First-principles data

Within r2SCAN on HSE06 geometries, the N-Ti pair (N_O–Ti_Hf) in monoclinic HfO2 (space group P21/c) (charge +2, spin 1/2, on the O site with 3 Hf at a mean 2.08 Å, about C1 symmetry, nucleus: Hf with 6 O at 2.04 to 2.23 Å and 1 N at 2.34 Å, 2.34 Å from the atom with the most spin) is found to have a local spin population from Voronoi analysis of -0.005 electrons.

Cl on O's site next to Ga on Zr's site in monoclinic ZrO2 (space group P21/c) (charge -1, spin 1/2, on the O site with 3 Zr at a mean 2.09 Å, about C1 symmetry, nucleus: Ga with 5 O at 1.90 to 2.11 Å and 1 Cl at 2.34 Å, part of the defect, 4.63 Å from the atom with the most spin) was studied in r2SCAN on HSE06 geometries (remark: this charge is never the stable one), where its local spin population from Voronoi analysis equals 0.000 electrons.

Within DD-PBE0 on HSE06 geometries, Hf on Si's site next to a vacancy of N in beta-Si3N4 (space group P63/m) (charge 0, spin 1/2, on the N site with 3 Si at a mean 1.73 Å, about Cs symmetry, nucleus: Si with 3 N at 1.72 to 1.79 Å, 2.66 Å from the atom with the most spin) is found to have a local spin population from Voronoi analysis of 0.199 electrons.

The Al-Au pair (Al_Si–Au_Si) in diamond cubic Si (space group Fd-3m) (charge 0, spin 1, about C3v symmetry, nucleus: Si with 4 Si at 2.34 to 2.36 Å, 3.91 Å from the atom with the most spin, mean of 6 alike) was studied in HSE06 (remark: the ground state is unsure), where its local spin population from Voronoi analysis equals 0.035 electrons, its Ns↑ − Ns↓ in the atom's PAW sphere equals 0.001 electrons, its atomic p spin population ρp (PAW sphere) equals 0.011 electrons and its d contribution to the site's PAW-sphere spin magnetisation equals 0.003 electrons.

The C-F pair (C_Si–F_C) in 4H-SiC (4H polytype, charge 0, spin 1/2, on the hexagonal site of Si and the quasi-cubic site of C, about Cs symmetry, nucleus: Si with 4 C at 1.87 to 2.00 Å, 3.22 Å from the atom with the most spin) was studied in DD-PBE0 on HSE06 geometries, where its local spin population from Voronoi analysis equals 0.040 electrons.

A Na-for-Ga substitution (Na_Ga) in cubic GaAs (charge -1, spin 1/2, about C3v symmetry, nucleus: Ga with 4 As at 2.44 to 2.45 Å, 5.84 Å from the atom with the most spin, mean of 3 alike) was studied in DD-PBE0 on HSE06 geometries, where its local spin population from Voronoi analysis equals 0.012 electrons.

Within PBEsol on HSE06 geometries, the F-Ti pair (F_O–Ti_Hf) in ZrHfO4 (space group Pc) (polar orthorhombic phase, Hf and Zr in alternate (001) planes, charge -1, spin 1, on the O site with 2 Hf and 1 Zr at a mean 2.11 Å, about C1 symmetry, nucleus: Zr with 7 O at 2.05 to 2.26 Å, 3.89 Å from the atom with the most spin) is found to have a local spin population from Voronoi analysis of 0.012 electrons.

Within HSE06, Zr on La's site next to interstitial O in hexagonal La2O3 (space group P-3m1) (charge 0, spin 1/2, about Cs symmetry, nucleus: La with 7 O at 2.37 to 2.72 Å, 2.42 Å from the atom with the most spin) (remark: this charge is never the stable one) is found to have a local spin population from Voronoi analysis of 0.014 electrons, a Ns↑ − Ns↓ in the atom's PAW sphere of 0.002 electrons, an atomic p spin population ρp (PAW sphere) of 0.008 electrons, a d contribution to the site's PAW-sphere spin magnetisation of 0.003 electrons and a Nf↑ − Nf↓ in the atom's PAW sphere of 0.002 electrons.

The Cd-F pair (Cd_Ga–F_i) in α-GaN (charge -1, spin 1/2, about C1 symmetry, nucleus: F with 3 Ga at 1.99 to 2.17 Å, 1 N at 2.24 Å and 1 Cd at 2.37 Å, part of the defect, 2.24 Å from the atom with the most spin) was studied in r2SCAN on HSE06 geometries, where its local spin population from Voronoi analysis equals 0.045 electrons.

A C-vacancy complex (C_Ge–V_Ge) in diamond-cubic Ge (space group Fd-3m) (at the measured lattice, charge -1, spin 1/2, about Cs symmetry, nucleus: Ge with 4 Ge at 2.45 Å, 6.42 Å from the atom with the most spin, mean of 2 alike) was studied in DD-PBE0 on HSE06 geometries (remark: sensitive to the k-mesh), where its local spin population from Voronoi analysis equals 0.010 electrons.

Within PBEsol on HSE06 geometries, La on Al's site next to interstitial Cu in α-Al2O3 (space group R-3c) (charge 0, spin 1/2, about C1 symmetry, nucleus: Cu with 3 O at 1.95 to 2.00 Å and 1 Al at 2.17 Å, part of the defect and with the most spin) (remark: this charge is never the stable one) is found to have a local spin population from Voronoi analysis of 0.261 electrons.

The Al-Nb pair (Al_Sn–Nb_Sn) in tetragonal rutile SnO2 (charge +1, spin 1/2, about Cs symmetry, nucleus: Sn with 6 O at 2.05 to 2.10 Å, 4.63 Å from the atom with the most spin, mean of 2 alike) was studied in HSE06, where its local spin population from Voronoi analysis equals 0.000 electrons, its Ns↑ − Ns↓ in the atom's PAW sphere equals -0.001 electrons and its d contribution to the site's PAW-sphere spin magnetisation equals 0.001 electrons.